Calculated properties

In₄Al₄As₅Sb₃ [Cm] | PET-OMAD-S (machine-learned potential) | G_Hill: 25.54 GPa | VRH-averaged elastic modulus E: 66.01 GPa | VRH Poisson's ratio: 0.292 | empirically estimated Vickers hardness: 3.856 GPa
In₂Ga₄PAs₅ [P3m1], indium-site lead (Pb_In) (next to 1 As and 3 P), 1 in 8 | DFT-HSE06 (remark: doubtful: it includes the strain energy of another functional's geometry) | ΔE_sub: 1.81 eV
K₂MnI₅ [I4mm], neutral vacant potassium site (Vac_K), 32-atom cell | DFT-HSE06 | calculated largest energy gap near the Fermi level: 2.137 eV | total spin magnetic moment of the cell: 15 Bohr magnetons | highest spin moment of any atom: 4.274 Bohr magnetons
Zr₃Nb₃C₂N₄ [P4mm], niobium-site lead (Pb_Nb) (site 1 of 3), 1 in 12 | DFT-r2SCAN (remark: doubtful) | ΔE_sub: 5.61 eV
CaS2O6, Sc substituting for Ca in a sheet, 1 in 4 | DFT-HSE06 | electron affinity χ: 1.94 eV
BaSrPd2P2 [P-3m1], (11-20) surface, 8.3 Å film | HISS (remark: doubtful) | electron affinity χ: 3.29 eV
Ca₃Ni₄Sn₄ [I-43m], neutral vacant nickel site (Vac_Ni), 33-atom cell | BEEF-vdW | average DOS within approximately ±0.4 eV of the Fermi level: 0.633 states/eV per atom
PdAu12In6 [R-3] | r2SCAN+SOC | average DOS within approximately ±0.4 eV of the Fermi level: 0.278 states/eV per atom
La₆Ru₂Zn [C2/m], (010) surface plane, 7.8 Å film | DFT-HSE06 | workfunction: 2.84 eV
MgHgZn2Te4 [P3m1] | PET-OMat-S+D3(BJ) (machine-learned potential) (remark: without LO-TO splitting) | maximum zone-center phonon frequency (no LO-TO splitting): 279 cm^-1
PuRh₃ [Pm-3m], (111) surface plane, 9.1 Å film | HISS | calculated bandgap: 0.00 eV; vs experimental value: bulk PuRh3 (AuCu3 type, Pm-3m): band gap = 0 eV (metallic, no gap)
Pd₆NiAu₂Sn₆ [P3m1], tin-site gallium (Ga_Sn) (site 4 of 6), 1 in 18 | r2SCAN+SOC | average DOS within approximately ±0.4 eV of the Fermi level: 0.383 states/eV per atom